CuCr2S2Te2 (space group Cm), -2.25% biaxial strain in the (100) plane | PBEsol | net moment: 0.73 μB per atom
TaNbAsBi (space group Imm2, #44), 7.5 GPa | PBEsol | density of states within about 0.2 eV of the Fermi level: 0.244 states/eV per atom | mean Fermi velocity: 4.311 10⁵ m/s
CuPd3 (space group Cmmm, #65), -1.6% biaxial strain parallel to (001) | PET-OMAD-S (machine-learned potential) | volume: 13.6 Å³ per atom
ordered Sn0.1Si0.4Ge0.5 (space group I-4m2, #119), -2.4% biaxial strain parallel to (001) | GFN1-xTB (tight binding) | energy relative to the unstrained cell: 9.480 meV/atom | mean in-plane stress, positive in tension: -2.701 GPa
ZrSn3C4 (space group P-43m), +1% uniaxial strain along [001] | PBEsol | volume: 16.1 Å³ per atom
Ag2Co (space group P-3m1, #164), at the lattice parameters of CoCu2 | revPBE | density of states within about 0.2 eV of the Fermi level: 0.726 states/eV per atom | mean Fermi velocity: 4.092 10⁵ m/s | spin polarisation near the Fermi level: -59.85 % | largest spin moment on one atom: 1.329 μB
NiCo4Si10 (space group R-3m, #166), +1.5% shear deformation between [1-100] and [0001] | PBEsol | theoretical band gap: 0.00 eV
Au3RbBrICl2 (space group P4/mmm, #123) | PET-OMat-S (machine-learned potential) (remark: doubtful: it relaxed to a cell whose proportions differ from the given one's by over 8%) | energy of formation: -0.36 eV per atom